We ran a mean-field microkinetic model on rev-vdW-DF2 (worse than guessing on published processes) on thermal ALD of Ti5Si3 on Si/Ti-terminated Ti5Si3(0001) from TiCpCl3, then Si3H8 (doses: 10 Pa for 2 s then 100 Pa for 10 s, with 5 s purges) (remark: this model missed its lab check; the model has no sink for the precursor's carbon, so any that stays limits growth; no growth of Ti5Si3; that may be false, as this functional puts deposition too far uphill) and found that its net Si atom uptake per ALD cycle at 100 °C is 0.00 atoms/nm², its net Ti atom uptake per ALD cycle at 100 °C is 0.00 atoms/nm², its net Si atom uptake per ALD cycle at 200 °C is 0.00 atoms/nm² and its net Ti atom uptake per ALD cycle at 200 °C is 0.00 atoms/nm².